Computed values

Task: estimate the PET-OMAD-S+D3(BJ) (machine-learned potential) result for defect chalcopyrite zinc thiogallate (space group #82).
Answer: enthalpy of formation -0.84 eV per atom